DFT results

Compound  System  Theory  Remark  Result
CoCl$_{2}$ on the Al/Co-terminated (110) surface of CoAl at an initial H coverage of 6.6 atoms nm⁻²  0.91 nm² surface supercell  RPBE//rev-vdW-DF2  the same calculation in rev-vdW-DF2 missed its lab check on clean surfaces; it may split as it lands  ΔΔE_ads vs. clean surface (positive = weaker binding) 0.12 eV
reaction of H$_{3}$O⁺(aq) with the SnO$_{2}$ model cluster Sn(OH)$_{3}$-OSn(OH)$_{3}$ that hydrolyzes the Sn–O bond  hydrolytic pathway, 1 M etchant, 6 added explicit waters  ωB97M-V/SMD//B3LYP-D4  this method missed its lab check; the metal has fewer neighbors than in many solids, so may react far more easily than its film; the metal may hold too few waters; ωB97M-V's barriers on metals are below measured ones; forms with a further bridge, which can be much lower, were left out  gas-phase electronic energy component of the Gibbs free energy of activation at 25 °C 119.4 kJ/mol; ΔZPE‡ at 25 °C -7.2 kJ/mol; thermal enthalpy component of the free energy barrier at 25 °C -3.0 kJ/mol; entropy correction (-TΔS) to the Gibbs activation energy at 25 °C 5.3 kJ/mol